{"compound": "one O2 molecule on free-standing graphene with a six-atom hole (one ring) whose 6 rim atoms each carry one H", "method": "RPBE-D3(0) on r2SCAN+rVV10 geometries", "remark": "r2SCAN+rVV10 missed its lab check on the few such cases measured; the gas may also react with the sheet", "physical adsorption energy (negative = energetically favorable) [eV]": -0.134}
{"compound": "P adsorbed on Si/Ti-terminated TiSi(210)", "system": "axes b < c < a, 1.0 P atoms/nm², most stable site", "method": "r2SCAN+rVV10 on rescaled rev-vdW-DF2 geometries", "remark": "the same calculation in rev-vdW-DF2 missed its lab check on pure metals", "binding energy of P to the surface with respect to gaseous PH₃ minus 3/2 H₂ (negative when exothermic) [eV]": -0.99}
{"compound": "defect-free freestanding 1H-WSe₂ monolayer with one Ar atom on it", "method": "r2SCAN+rVV10", "remark": "r2SCAN+rVV10 missed its lab check on the few such cases measured", "physical adsorption energy (negative = energetically favorable) [eV]": -0.096}
{"compound": "atomic F on the Nb(110) surface", "system": "1.6 F atoms/nm², most stable site", "method": "BEEF-vdW on rescaled rev-vdW-DF2 geometries", "remark": "the same calculation in rev-vdW-DF2 missed its lab check on pure metals", "adsorption energy of F from gaseous HF with release of ½ H₂(g), negative for exothermic adsorption [eV]": -2.00}
{"compound": "clean (110)-oriented AlSb surface", "system": "reaction P2(g) → P2* (adsorption of a growth species), surface cell area 1.61 nm²", "method": "rev-vdW-DF2//r2SCAN+rVV10", "remark": "not checked against measurements; includes a rearrangement of the surface", "E_ads (negative for exothermic adsorption) [eV]": -1.27}
{"compound": "N adsorbate on a stepped Ru(101̄5) slab", "system": "1.0 × 10¹⁴ N atoms/cm², lowest-energy position", "method": "r2SCAN+rVV10 on rescaled rev-vdW-DF2 geometries", "remark": "the same calculation in rev-vdW-DF2 missed its lab check on pure metals", "binding energy of N to the surface with respect to gaseous NH₃ minus 3/2 H₂ (negative when exothermic) [eV]": -0.49}
{"compound": "atomic F on the Al-terminated θ-CuAl2(001) surface", "system": "1.4 F atoms/nm², most stable site", "method": "r2SCAN+rVV10 on rescaled rev-vdW-DF2 geometries", "remark": "the same calculation in rev-vdW-DF2 missed its lab check on pure metals; not fully relaxed", "adsorption energy of F from gaseous HF with release of ½ H₂(g), negative for exothermic adsorption [eV]": -1.85}
{"compound": "β phase of the c(4×4) reconstruction of clean AlAs(001)", "system": "reaction InCl(g) → InCl* (adsorption of a growth species), 1.28 nm² surface cell", "method": "r2SCAN+rVV10", "remark": "not checked against measurements; a bond of the slab itself opens", "E_ads (negative = bound) [eV]": -1.04}
{"compound": "Cl adsorbed on Si/Ti-terminated Ti₅Si₃(0001)", "system": "2.1 × 10¹⁴ Cl atoms/cm², lowest-energy position", "method": "RPBE on rescaled rev-vdW-DF2 geometries", "remark": "the same calculation in rev-vdW-DF2 missed its lab check on pure metals", "adsorption energy of Cl from gaseous HCl with release of ½ H₂(g), negative for exothermic adsorption [eV]": -2.27}
{"compound": "N adsorbed on Cu(110)", "system": "1.8 × 10¹⁴ N atoms/cm², lowest-energy position", "method": "rev-vdW-DF2", "remark": "this method missed its lab check on pure metals", "binding energy of N to the surface with respect to gaseous NH₃ minus 3/2 H₂ (negative when exothermic) [eV]": 1.78}
{"compound": "atomic Cl on the N-terminated ε-TaN(10-11) surface", "system": "1.2 × 10¹⁴ Cl atoms/cm², lowest-energy position", "method": "RPBE on rescaled rev-vdW-DF2 geometries", "remark": "the same calculation in rev-vdW-DF2 missed its lab check on pure metals", "adsorption energy of Cl from gaseous HCl with release of ½ H₂(g), negative for exothermic adsorption [eV]": -2.03}
{"compound": "single H₂ molecule on a pristine free-standing 1H-WS₂ monolayer", "method": "HSE06-D3(BJ) on r2SCAN+rVV10 geometries", "remark": "r2SCAN+rVV10 missed its lab check on the few such cases measured", "physical adsorption energy (negative = energetically favorable) [eV]": -0.065}
{"compound": "one H2 molecule on free-standing monolayer h-BN with a triangular 16-atom hole (ten B and six N) whose 12 rim atoms are replaced by O", "system": "the defect, once relaxed, is different on its two sides, one of which is termed upper", "method": "rev-vdW-DF2 on r2SCAN+rVV10 geometries", "remark": "r2SCAN+rVV10 missed its lab check on the few such cases measured", "E_ads,phys (upper side, < 0 if bound) [eV]": -0.053}
{"compound": "clean InN(11-20)", "system": "reaction GaH(g) → GaH* (adsorption of a growth species), 1.40 nm² cell", "method": "HSE06-D3(BJ)//r2SCAN+rVV10", "remark": "not checked against measurements", "E_ads (negative for exothermic adsorption) [eV]": -2.86}
{"compound": "S adsorbed on Pd(111)", "system": "1.7 × 10¹⁴ S atoms/cm², lowest-energy position", "method": "r2SCAN+rVV10 on rescaled rev-vdW-DF2 geometries", "remark": "the same calculation in rev-vdW-DF2 missed its lab check on pure metals", "adsorption energy of S relative to H₂S(g) − H₂(g) (negative = exothermic) [eV]": -2.01}
{"compound": "atomic S on the Al/Rh-terminated RhAl(110) surface", "system": "1.3 S atoms/nm², most stable site", "method": "BEEF-vdW on rescaled rev-vdW-DF2 geometries", "remark": "the same calculation in rev-vdW-DF2 missed its lab check on pure metals", "adsorption energy of S relative to H₂S(g) − H₂(g) (negative = exothermic) [eV]": -1.38}
{"compound": "clean (110)-oriented GaSb surface", "system": "reaction As2(g) → As2* (adsorption of a growth species), surface cell area 1.58 nm²", "method": "RPBE//r2SCAN+rVV10", "remark": "not checked against measurements; includes a rearrangement of the surface", "E_ads (negative for exothermic adsorption) [eV]": -0.62}
{"compound": "clean (110)-oriented GaAs surface", "system": "reaction Sb2(g) → Sb2* (adsorption of a growth species), surface cell area 1.35 nm²", "method": "RPBE//r2SCAN+rVV10", "remark": "not checked against measurements", "E_ads (negative for exothermic adsorption) [eV]": -0.88}
{"compound": "one Ne atom on free-standing monolayer 1H-MoS2 with two neighbouring S vacancies in the upper face", "method": "HSE06-D3(BJ) on r2SCAN+rVV10 geometries", "remark": "r2SCAN+rVV10 missed its lab check on the few such cases measured", "E_ads,phys (upper side, < 0 if bound) [eV]": -0.059}
{"compound": "one He atom on free-standing monolayer 1H-WSe2 with one Se vacancy in the upper face", "method": "rev-vdW-DF2 on r2SCAN+rVV10 geometries", "remark": "r2SCAN+rVV10 missed its lab check on the few such cases measured", "E_ads,phys (upper side, < 0 if bound) [eV]": -0.034}
{"compound": "H-precovered AlN(0001)", "system": "reaction GaH(g) → GaH* (adsorption of a growth species), θ_H = 0.75 ML, cell area 1.00 nm²", "method": "r2SCAN+rVV10", "remark": "not checked against measurements", "E_ads (negative for exothermic adsorption) [eV]": -2.95}
{"compound": "B adsorbed on W(110)", "system": "1.8 × 10¹⁴ B atoms/cm², lowest-energy position", "method": "RPBE on rescaled rev-vdW-DF2 geometries", "remark": "the same calculation in rev-vdW-DF2 missed its lab check on pure metals", "binding energy of B to the surface with respect to gaseous BH₃ minus 3/2 H₂ (negative when exothermic) [eV]": -0.98}